First-principles data

B3LYP-D4/C-PCM with no outer waters gives [MoOF<sub>3</sub>(HF)(H<sub>2</sub>O)] (solvent: water) (distorted O<sub>h</sub>, 2S+1 = 2) a minimum Mo–F bond length of 1.915 Å, a longest Mo–F bond length of 1.924 Å, a bond length from Mo to HF of 2.648 Å, a length of the terminal Mo–oxo bond of 1.659 Å and a Mo–OH2 bond length of 2.106 Å.